DFT results

According to DFT (PBEsol), FeCoNi2 (Cmcm) has a mean spin polarization of the phonon-limited electrical conductivity of 86 %, a largest phonon-limited transport spin polarisation along any direction of 89 %, an absolute value of the average spin polarisation of the phonon-limited current of 86 % and a phonon-limited electrical resistivity at 300 K in the lowest-resistivity direction of 2.40 uOhm cm.
At the DFT (PBEsol) level, Mn6Co5Ge (Cmmm) shows a mean spin polarization of the phonon-limited electrical conductivity of 14 %, a largest phonon-limited transport spin polarisation along any direction of 18 %, an absolute value of the average spin polarisation of the phonon-limited current of 14 % and a phonon-limited electrical resistivity at 300 K in the lowest-resistivity direction of 19.02 uOhm cm.
At the DFT (PBEsol) level, low-temperature phase MnBi (P63/mmc) shows a mean spin polarization of the phonon-limited electrical conductivity of 58 %, a largest phonon-limited transport spin polarisation along any direction of 79 %, an absolute value of the average spin polarisation of the phonon-limited current of 58 % and a phonon-limited electrical resistivity at 300 K in the lowest-resistivity direction of 13.15 uOhm cm.
According to DFT (PBEsol), Fe4Ni3 (P-1) has a mean spin polarization of the phonon-limited electrical conductivity of 91 %, a largest phonon-limited transport spin polarisation along any direction of 92 %, an absolute value of the average spin polarisation of the phonon-limited current of 91 % and a phonon-limited electrical resistivity at 300 K in the lowest-resistivity direction of 4.33 uOhm cm.
According to DFT (PBEsol), CoPd5 (Cmmm) has a mean spin polarization of the phonon-limited electrical conductivity of 75 %, a largest phonon-limited transport spin polarisation along any direction of 81 %, an absolute value of the average spin polarisation of the phonon-limited current of 75 % and a phonon-limited electrical resistivity at 300 K in the lowest-resistivity direction of 4.42 uOhm cm.
At the DFT (PBEsol) level, Gd2Mn2Ni5Cu3 (Cmcm) shows a mean spin polarization of the phonon-limited electrical conductivity of -65 %, a largest phonon-limited transport spin polarisation along any direction of 79 %, an absolute value of the average spin polarisation of the phonon-limited current of 65 % and a phonon-limited electrical resistivity at 300 K in the lowest-resistivity direction of 24.05 uOhm cm.
At the DFT (PBEsol) level, Mn2Fe3Ga3 (Pmmm) shows a mean spin polarization of the phonon-limited electrical conductivity of 75 %, a largest phonon-limited transport spin polarisation along any direction of 83 %, an absolute value of the average spin polarisation of the phonon-limited current of 75 % and a phonon-limited electrical resistivity at 300 K in the lowest-resistivity direction of 26.06 uOhm cm.
At the DFT (PBEsol) level, Fe4Ni5 (I4/mmm) shows a mean spin polarization of the phonon-limited electrical conductivity of 98 %, a largest phonon-limited transport spin polarisation along any direction of 98 %, an absolute value of the average spin polarisation of the phonon-limited current of 98 % and a phonon-limited electrical resistivity at 300 K in the lowest-resistivity direction of 2.64 uOhm cm.
According to DFT (PBEsol), Fe8Al (I4/mmm) has a mean spin polarization of the phonon-limited electrical conductivity of 60 %, a largest phonon-limited transport spin polarisation along any direction of 62 %, an absolute value of the average spin polarisation of the phonon-limited current of 60 % and a phonon-limited electrical resistivity at 300 K in the lowest-resistivity direction of 17.46 uOhm cm.
At the DFT (PBEsol) level, Fe6Co (R-3m) shows a mean spin polarization of the phonon-limited electrical conductivity of 34 %, a largest phonon-limited transport spin polarisation along any direction of 34 %, an absolute value of the average spin polarisation of the phonon-limited current of 34 % and a phonon-limited electrical resistivity at 300 K in the lowest-resistivity direction of 6.71 uOhm cm.